With DFT-r2SCAN, we obtain for Pd4GaSi [Pnma] a heat of formation of -0.7 eV per atom.

Calculations on the Nb-Co-Ga compound NbCo₄Ga₃ [Im3̄m] with DFT-r2SCAN yield a heat of formation of -0.2 eV per atom.